Calculated properties

Task: estimate the r2SCAN+rVV10 result for Np2UNa2Se6 (No. 12).
Answer: absolute local spin moment on U including SOC 2.04 μ_B, absolute local spin moment on Np including SOC 3.50 μ_B and net spin magnetic moment including spin–orbit interaction 9.65 μB per formula unit

Q: What does r2SCAN meta-GGA give for MgMnPdPt (I-4m2)?
A: The absolute local spin moment on Mn including SOC is 4.13 μ_B.

Task: estimate the r2SCAN+rVV10 result for Np2YTl3Se6 (No. 12).
Answer: absolute local spin moment on Np including SOC 3.58 μ_B and net spin magnetic moment including spin–orbit interaction 7.75 μB per formula unit

Q: What does r2SCAN+U give for Au2PdNiO4 (No. 12)?
A: The absolute local spin moment on Ni including SOC is 1.67 μ_B.

Q: What does r2SCAN+U give for WCs3Cl2F6 (No. 12)?
A: The absolute local spin moment on W including SOC is 0.41 μ_B and the net spin magnetic moment including spin–orbit interaction is 0.92 μB per formula unit.

Task: estimate the r2SCAN+U+rVV10 result for V2TlCl8 (No. 12).
Answer: absolute local spin moment on V including SOC 1.34 μ_B and net spin magnetic moment including spin–orbit interaction 3.00 μB per formula unit

Task: estimate the r2SCAN meta-GGA result for PdCaIO6 (No. 163).
Answer: absolute local spin moment on Pd including SOC 0.56 μ_B

Q: What does r2SCAN+U give for MnPb5Sb2O11 (No. 63)?
A: The absolute local spin moment on Mn including SOC is 4.31 μ_B.

Task: estimate the r2SCAN meta-GGA result for Co3ZrHf2 (No. 65).
Answer: absolute local spin moment on Hf including SOC 0.19 μ_B, absolute local spin moment on Zr including SOC 0.21 μ_B, absolute local spin moment on Co including SOC 1.47 μ_B and net spin magnetic moment including spin–orbit interaction 2.93 μB per formula unit

Q: What does r2SCAN+U give for TaCr2BiO8 (No. 65)?
A: The absolute local spin moment on Cr including SOC is 2.40 μ_B.

Task: estimate the r2SCAN+rVV10 result for PuAu2KBr8 (No. 2).
Answer: absolute local spin moment on Pu including SOC 3.82 μ_B

Q: What does r2SCAN+U give for Ta4FeNiO12 (No. 65)?
A: The absolute local spin moment on Ni including SOC is 1.72 μ_B and the absolute local spin moment on Fe including SOC is 3.47 μ_B.